DFT results

Crystal & Case & Theory & Remark & Isotropic ¹⁷O hyperfine constant a_iso [MHz] & Smallest-magnitude ¹⁷O A-tensor principal component [MHz] & Intermediate-magnitude principal value of the ¹⁷O hyperfine tensor [MHz] & Largest-magnitude principal value of the ¹⁷O hyperfine tensor [MHz] \\
\hline
amorphous InGaZnO4 of low density (4.75 g/cm³) & O atom (neighbours Zn at 2.03 Å (which has 4 O), In at 2.06 Å (3 O), In at 2.08 Å (5 O); 5.52 Å from the defect) at an O vacancy holding one H (charge 0; as H on metal; the missing O was bonded to 1 In, 1 Ga and 1 Zn; nearest metals In at 2.1 Å, Zn at 2.1 Å, Ga at 3.0 Å, Ga at 3.5 Å and Zn at 3.7 Å) & HSE06 on r²SCAN geometries & not checked against measurements; a learned potential made the glass; this form is never the stable one in HSE06 & -65.0 & -43.0 & -43.0 & -108 \\
amorphous oxide with a metal composition of In:Ga:Zn = 1:4:1 & O atom (neighbours Ga at 1.78 Å (which has 3 O), Ga at 1.85 Å (4 O); H at 2.20 Å; 2.04 Å from the defect) at an O vacancy with one H 3.7 Å away (charge 0; as H on metal; the missing O was bonded to 3 Ga; the metals nearest to the vacant site are Ga at 1.5 Å, Zn at 2.1 Å, Ga at 2.6 Å, Ga at 3.1 Å and In at 4.0 Å) & HSE06 on r²SCAN geometries & not checked against measurements; a learned potential made the glass; this form is never the stable one in HSE06 & -22.0 & -4.7 & -5.5 & -55.8 \\